Computed values

| Formula | Symmetry | Functional | Result |
|---|---|---|---|
| GeO2 | Ima2, orthorhombic | DFT-r2SCAN | electron density of states mass 0.51 m_e; effective density of conduction states at 300 K 9.2e+18 per cm³; distance to the next conduction band 2.76 eV; hole mass 8.9 m_e; hole density of states mass 11 m_e; effective density of valence states at 300 K 9.2e+20 per cm³ |
| TlFeScCl6 | C2, monoclinic | r2SCAN+U+rVV10 | electron density of states mass 7.4 m_e; effective density of conduction states at 300 K 5e+20 per cm³; distance to the next conduction band of its spin 0.03 eV; hole density of states mass 19 m_e; effective density of valence states at 300 K 2.1e+21 per cm³; distance to the next valence band of its spin 0.37 eV |